DFT results

Task: estimate the r2SCAN meta-GGA result for ScCuS2 (P-42_1m, no. 113).
Answer: lowest ω_opt(Γ) (< 0 if imaginary) 82.61 cm-1

Q: What does DFT-LDA give for Ag5Pt (Pmmm, no. 47) (remark: without LO-TO splitting)?
A: The maximum zone-center phonon frequency (no LO-TO splitting) is 203 cm-1.

Q: What does r²SCAN+D3(BJ)-ATM give for ScTaO4 (I4_1/a, no. 88)?
A: The calculated VBM–CBM gap is 4.36 eV.

Q: What does DFT-LDA give for ScTi (P-6m2, no. 187) ((3+3) SL) (remark: doubtful)?
A: The V/N is 19.0 Å³ per atom.

Task: estimate the mTASK result for ordered Sc0.4In0.2Al0.4N (C2/m, no. 12) (+2% equibiaxial strain in (001)).
Answer: calculated VBM–CBM gap 2.78 eV

Task: estimate the PBEsol+DMFT result for LaFeMnSi2 (F222, no. 22).
Answer: maximum dynamically screened moment of a d shell in the paramagnetic state 2.044 Bohr magnetons and largest equal-time local magnetic moment of any d shell 2.648 Bohr magnetons

Task: estimate the r2SCAN meta-GGA result for ordered Hg0.25Zn0.75S0.75Te0.25 (P3m1, no. 156).
Answer: E_f -0.63 eV per atom

Task: estimate the DFT (PBEsol) result for ordered Mg0.8Hg0.2Se0.4Te0.6 (Imm2, no. 44) (lattice parameters set to Mg4MnSe2Te3 values) (remark: without LO-TO splitting).
Answer: maximum zone-center phonon frequency (no LO-TO splitting) 301 cm-1